Calculated properties

At the HSE12 level, moncheite (PtTe2) shows a density of states within about 0.4 eV of the Fermi level of 0.251 states/eV per atom.

According to hybrid DFT (HSE06), a Bi_Ge center in tetragonal Ni9Ge2As (P4/mmm, #123) (1 in 8) (remark: doubtful: the average over energy may be far from the value at the Fermi level itself, and can even change the other way) has a density of states within about 0.4 eV of the Fermi level of 0.349 states/eV per atom.

According to HSE12, a Br_Te center (site 2 of 2) in orthorhombic La4AsTe3 (Cmmm, #65) (1 in 12) has a density of states within about 0.4 eV of the Fermi level of 0.394 states/eV per atom.

According to vdW-DF, orthorhombic CoPtO3 (Cmmm, #65) has a density of states within about 0.4 eV of the Fermi level of 0.491 states/eV per atom, a spin polarisation near the Fermi level of -65.93 % and a largest spin moment on one atom of 2.543 μB.

At the WC level, Au substituting for Co in Co2CuSi2 (P4/mbm) (1 in 12) shows a density of states within about 0.4 eV of the Fermi level of 0.348 states/eV per atom.

At the WC level, CaCu2Zn3 (P6/mmm) shows a density of states within about 0.4 eV of the Fermi level of 0.433 states/eV per atom.

At the DFT (LDA) level, P substituting for C in SrHfB2C2 (P-3m1) (1 in 8) shows a density of states within about 0.4 eV of the Fermi level of 0.250 states/eV per atom.

According to optPBE-vdW, rhombohedral Hf2IrGa3 (R-3m, #166) has a density of states within about 0.4 eV of the Fermi level of 0.612 states/eV per atom.

At the HSE12 level, a Ni_Cu center (next to 8 Cu and 4 Ga) in tetragonal AuCu5Ga2 (I4/mmm, #139) (1 in 20) shows a density of states within about 0.4 eV of the Fermi level of 0.215 states/eV per atom.

According to r²SCAN+SOC, a neutral Ge vacancy in BaZn2GeSi (I4mm) (25-atom cell) has a density of states within about 0.4 eV of the Fermi level of 0.232 states/eV per atom.

According to DFT (r2SCAN), a Mn_Ir center in tetragonal BaIrNiSi2 (I-4m2, #119) (1 in 5) has a density of states within about 0.4 eV of the Fermi level of 0.435 states/eV per atom.

According to DFT (r2SCAN), Hf2Zr2Al3 (Cmmm) has a density of states within about 0.4 eV of the Fermi level of 0.510 states/eV per atom.